DFT results

According to r2SCAN+U, Ba3Ti4O9 [C2] has an elastic constant C46 of -15.1 GPa.